Calculated properties

Nb6CdIn (Pm-3) / DFT (PBEsol) / density of states N(E) averaged over approximately EF ± 0.4 eV: 1.337 states/eV per atom / highest zone-center phonon frequency of the computed cell: 208.8 cm^-1
Si3P4 (I-43d) / DFT (PBEsol) / density of states N(E) averaged over approximately EF ± 0.4 eV: 0.280 states/eV per atom
CdSn2CuO4 (P4mm) / PBE+D3(BJ) / density of states N(E) averaged over approximately EF ± 0.4 eV: 0.231 states/eV per atom
HfCoNiSi2 (I-4m2), neutral Si antisite on the Co site, 25-atom simulation cell / DFT (r2SCAN) / density of states N(E) averaged over approximately EF ± 0.4 eV: 0.376 states/eV per atom / spin polarisation near the Fermi level: -13.36 % / highest spin moment of any atom: 0.809 μB